{"compound": "clean (0001) surface of titanium", "system": "surface Ti atom (bonded to H and 9 Ti; level with the adsorbate-free surface's top heavy atom; one of 2 alike) beside reacted MeOH (split into CH3O (on Ti) and H (on Ti)), areal coverage of 0.84 per square nanometer", "method": "r2SCAN+rVV10", "remark": "other products may be lower", "d_Ti-H [Å]": 1.97, "shortest Ti–Ti bond [Å]": 2.76, "largest bond length d(Ti–Ti) [Å]": 3.01}